DFT-PBEsol run on Ca2Zn2SiGa (space group P-6m2) finished: elastic tensor component C33 = 54.82 GPa, elastic tensor component C44 = 43.46 GPa, Drude plasma energy ħω_p averaged over directions = 4.139 eV, ω_p (basal plane) = 3.836 eV, Drude plasma frequency for light polarized along c = 4.686 eV, ⟨ρλ⟩ (orientational average) = 16.21 10⁻¹⁶ Ω m²
DFT-PBEsol run on barium lanthanum gold telluride (BaLaAuTe3) (space group Cmcm, #63) finished: formation energy = -1.31 eV atom⁻¹